Calculated properties

The (La_{Hf} + Ta_{Hf}) complex in hafnium oxide (HfO₂) (Pca2₁) (charge -1, spin 1/2, about C1 symmetry, nucleus: Hf with 7 O at 2.04 to 2.23 Å, 3.5 Å from the atom with the most spin) was studied in r²SCAN on HSE06 geometries (remark: the electron may be partly the host's own), where its N↑ − N↓ in the atom's Voronoi cell equals 0.006 electrons.